Compound & Case & Method & Result \\
\hline
the reaction (CH3)3CNH2* → (CH3)3CNH* + H* on Mo(110) precovered with 2.3 (Cp) per nm² & 1.75 nm² cell & rev-vdW-DF2 & length of the breaking N-H bond in the transition state 1.34 Å; rigid-slab imaginary frequency at the first-order saddle point, given as a positive number 1295 cm^-1; net Bader charge on the adsorbate in the activated complex -0.37 e; zero-point energy contribution to the forward activation barrier -0.20 eV \\
the reaction NH3* + Br* → NH2* + HBr* on Sc/Si-terminated ScSi(010) (axes c < a < b) & - & rev-vdW-DF2 & length of the breaking N-H bond in the transition state 2.24 Å; H···Br distance in the TS geometry (bond making) 1.47 Å; rigid-slab imaginary frequency at the first-order saddle point, given as a positive number 461 cm^-1; net Bader charge on the adsorbate in the activated complex -0.80 e; zero-point energy contribution to the forward activation barrier -0.18 eV \\
process Hf(NH$_2$)Br$_4$(a) → Hf(HBr)(NH)Br$_3$(a) at the Hf/N-terminated HfN(100) surface & - & rev-vdW-DF2 & length of the breaking N-H bond in the transition state 2.48 Å; Br···H distance in the TS geometry (bond making) 1.45 Å; rigid-slab imaginary frequency at the first-order saddle point, given as a positive number 227 cm^-1; net Bader charge on the adsorbate in the activated complex -1.11 e; zero-point energy contribution to the forward activation barrier -0.18 eV \\
*NH$_3$ + *I → *NH$_2$ + *HI over Si-terminated HfSi(210) (cell axes b < c < a) & - & rev-vdW-DF2 & length of the breaking N-H bond in the transition state 3.10 Å; H···I distance in the TS geometry (bond making) 1.65 Å; rigid-slab imaginary frequency at the first-order saddle point, given as a positive number 99 cm^-1; net Bader charge on the adsorbate in the activated complex -0.55 e; zero-point energy contribution to the forward activation barrier -0.21 eV \\
surface reaction CH$_3$CH(CH$_3$)NH$_2$_ads → CH$_3$CH(CH$_3$)NH_ads + H_ads on CoSi$_2$(110), Co/Si termination & - & rev-vdW-DF2 & length of the breaking N-H bond in the transition state 1.34 Å; rigid-slab imaginary frequency at the first-order saddle point, given as a positive number 1153 cm^-1; net Bader charge on the adsorbate in the activated complex -0.35 e; zero-point energy contribution to the forward activation barrier -0.19 eV \\
N$_2$H$_4$* dissociation to NH$_2$NH* + H* on O/Ru(0001) with 5.9 O atoms/nm² & cell cross-section 1.02 nm^2 & rev-vdW-DF2 & length of the breaking N-H bond in the transition state 1.56 Å; rigid-slab imaginary frequency at the first-order saddle point, given as a positive number 1030 cm^-1; net Bader charge on the adsorbate in the activated complex -0.10 e; zero-point energy contribution to the forward activation barrier -0.26 eV \\
reaction Ti(NH3)CpCl* → Ti(NH2)CpCl* + H* on N/Ti-terminated TiN(100) & - & rev-vdW-DF2 & length of the breaking N-H bond in the transition state 1.34 Å; rigid-slab imaginary frequency at the first-order saddle point, given as a positive number 1368 cm^-1; net Bader charge on the adsorbate in the activated complex 0.10 e; zero-point energy contribution to the forward activation barrier -0.13 eV \\